Computed values

MACE-MPA-0 (machine-learned potential) run on tantalum niobium nitride (Ta₅NbN₆) (P6̄2m) finished: formation enthalpy = -1.03 eV/atom
PBE+D3(BJ) run on BiSbSeTe₂ (R3m) finished: a = 4.237 Å, lattice parameter c = 29.44 Å, volumetric mass density = 7.237 g cm⁻³, average distance from each atom to its closest neighbor = 3.012 Å, mean interlayer distance = 9.812 Å
DFT-r2SCAN run on cobalt nickel silicide (CoNi₂Si₆) (I4/mmm), (100) surface, 3.8 Å slab finished: mean density of states in a window of roughly ±0.2 eV centred on EF = 0.424 states/eV per atom
SevenNet-l3i5 (machine-learned potential) run on Ga5ScN6 (R3), neutral O interstitial, 24-atom cell, from the pure elements finished: energy of formation = 0.91 eV